MoMnV2 in P4/mmm
functional: LDA
density of electronic states g(E) within roughly 0.4 eV on either side of the Fermi level: 0.641 states/eV per atom

Ni3PdSr2Ge4 in C222
functional: v2-sregTM
density of electronic states g(E) within roughly 0.4 eV on either side of the Fermi level: 0.581 states/eV per atom

Cu12W2Zn in C2/m
functional: r²SCAN
density of electronic states g(E) within roughly 0.4 eV on either side of the Fermi level: 0.406 states/eV per atom
formation energy referenced to the R-3m phases of WCu4 and ZnCu4: 6.084 meV atom⁻¹

PdSn4 in C2/m, Au substituting for Pd, 1 in 6
functional: BEEF-vdW
density of electronic states g(E) within roughly 0.4 eV on either side of the Fermi level: 0.448 states/eV per atom

Cu5V in P2/m
functional: PBEsol
density of electronic states g(E) within roughly 0.4 eV on either side of the Fermi level: 0.731 states/eV per atom
spin polarization near EF: 24.40 %
largest atomic spin magnetic moment: 1.632 Bohr magnetons

Al3Cu2Ag2 in R3m, neutral copper vacancy defect (Vac_Cu) (next to 6 Al and 6 Cu), supercell size: 28 atoms
functional: MS-PBEl
density of electronic states g(E) within roughly 0.4 eV on either side of the Fermi level: 0.289 states/eV per atom

Cr5CuSe8 in I-4m2, chromium-site zinc (Zn_Cr) (4-fold site), on 1 of 10 sublattice sites
functional: MGGAC
density of electronic states g(E) within roughly 0.4 eV on either side of the Fermi level: 0.263 states/eV per atom
spin polarization near EF: 66.09 %
net μ_spin per cell: 26.03 Bohr magnetons
largest atomic spin magnetic moment: 3.401 Bohr magnetons

Al5RhZr in P4/mmm, neutral rhodium vacancy defect (Vac_Rh), supercell size: 28 atoms
functional: LDA
density of electronic states g(E) within roughly 0.4 eV on either side of the Fermi level: 0.349 states/eV per atom

Mo2W3NbC3 in P3m1, neutral carbon interstitial (C_i), supercell size: 36 atoms
functional: r²SCAN
density of electronic states g(E) within roughly 0.4 eV on either side of the Fermi level: 0.438 states/eV per atom

WFr2OCl5 in I4mm, oxygen-site nitrogen (N_O), on 1 of 4 sublattice sites
functional: PBEsol
remark: doubtful: the cell isn't fully relaxed
density of electronic states g(E) within roughly 0.4 eV on either side of the Fermi level: 0.277 states/eV per atom

AlWNbC in P-3m1
functional: MS1
density of electronic states g(E) within roughly 0.4 eV on either side of the Fermi level: 0.408 states/eV per atom

ZrSiP2 in P1
functional: r²SCAN+SOC
density of electronic states g(E) within roughly 0.4 eV on either side of the Fermi level: 0.075 states/eV per atom

PtIr2Zr in P4/mmm
functional: r²SCAN+rVV10+SOC
density of electronic states g(E) within roughly 0.4 eV on either side of the Fermi level: 0.490 states/eV per atom

Sc3Sb2Te in P63/mmc, tellurium-site phosphorus (P_Te), on 1 of 6 sublattice sites
functional: PBEsol
density of electronic states g(E) within roughly 0.4 eV on either side of the Fermi level: 0.391 states/eV per atom

Al3NiHf2 in P63/mmc, neutral nickel vacancy defect (Vac_Ni), supercell size: 36 atoms
functional: PBEsol
density of electronic states g(E) within roughly 0.4 eV on either side of the Fermi level: 0.835 states/eV per atom

Zr3Ti2Ag in P4/mmm
functional: HSE06
density of electronic states g(E) within roughly 0.4 eV on either side of the Fermi level: 0.833 states/eV per atom

CuCo in P3m1, cobalt-site iron (Fe_Co) (site 4 of 4), 25% Fe substitution
functional: r²SCAN
density of electronic states g(E) within roughly 0.4 eV on either side of the Fermi level: 0.578 states/eV per atom
spin polarization near EF: -53.06 %
net μ_spin per cell: 7.876 Bohr magnetons
largest atomic spin magnetic moment: 2.706 Bohr magnetons

Pt4SSe3Te4 in Pm, neutral selenium vacancy defect (Vac_Se) (site 2 of 3), supercell size: 24 atoms
functional: vdW-DF
density of electronic states g(E) within roughly 0.4 eV on either side of the Fermi level: 0.372 states/eV per atom

L12 Rh3Ta, rhodium-site lithium (Li_Rh), on 1 of 24 sublattice sites
functional: HSE06
density of electronic states g(E) within roughly 0.4 eV on either side of the Fermi level: 0.397 states/eV per atom

Al3NiPt2 in P-4m2, aluminum-site iron (Fe_Al) (site 1 of 3), on 1 of 12 sublattice sites
functional: HSE03
remark: doubtful: the cell isn't fully relaxed
density of electronic states g(E) within roughly 0.4 eV on either side of the Fermi level: 0.382 states/eV per atom
spin polarization near EF: -12.61 %
net μ_spin per cell: 7.739 Bohr magnetons
largest atomic spin magnetic moment: 3.590 Bohr magnetons

TaMo4S10 in Cm
functional: r²SCAN+SOC
density of electronic states g(E) within roughly 0.4 eV on either side of the Fermi level: 0.208 states/eV per atom

NiCu3V4 in Fmm2
functional: N12
density of electronic states g(E) within roughly 0.4 eV on either side of the Fermi level: 1.021 states/eV per atom

D022 VAl3 in I4/mmm, Mn substituting for Al (site 1 of 2), 6.67% Mn
functional: SCAN+rVV10
density of electronic states g(E) within roughly 0.4 eV on either side of the Fermi level: 0.313 states/eV per atom
spin polarization near EF: -38.48 %
net μ_spin per cell: 6.13 Bohr magnetons
largest atomic spin magnetic moment: 3.568 Bohr magnetons

ScAg8 in I4/mmm, neutral Sc-on-Ag antisite (next to 11 Ag and 1 Sc), 27-atom cell
functional: PBEsol
density of electronic states g(E) within roughly 0.4 eV on either side of the Fermi level: 0.505 states/eV per atom